Simulation summary

r2SCAN-L run on Na2CuSnCl6 [R3], at 0.5 GPa finished: density of states N(E) averaged over approximately EF ± 0.2 eV = 0.213 states/eV per atom
PBE0 run on LiCd2GaS4 [I-42m] finished: calculated band-gap energy = 3.73 eV
PET-MAD-S 1.6 (machine-learned potential) run on AgSn [Pm-3m] finished: atomic volume = 22.0 Å³/atom
PBEsol+D3(BJ) run on Cs2Rb2AgAuP2 [C2], +3.6% shear strain between [010] and [100] finished: CBM effective mass = 0.46 m₀
PBEsol run on Cr4Zn2CAs [P-3m1] finished: density of states N(E) averaged over approximately EF ± 0.2 eV = 0.998 states/eV per atom, spin polarisation in the vicinity of the Fermi level = 2.92 %, Hill shear modulus = 93.21 GPa, E_VRH = 237.3 GPa, C11 = 284.6 GPa, C12 = 93.40 GPa
SevenNet-0 (machine-learned potential) run on NaMoW2Se3 [P21/m] finished: enthalpy of formation = -0.55 eV atom⁻¹
r2SCAN run on AsAlNSb [P3m1] finished: median photon energy hν for optical transitions = 2.212 eV
SevenNet-l3i5 (machine-learned potential) run on TiSSe, 2D slab, uniaxial strain εyy = +4%, y in-plane and ⊥ shortest lattice vector finished: lowest zone-center optical phonon frequency (negative if imaginary) = 98.54 cm⁻¹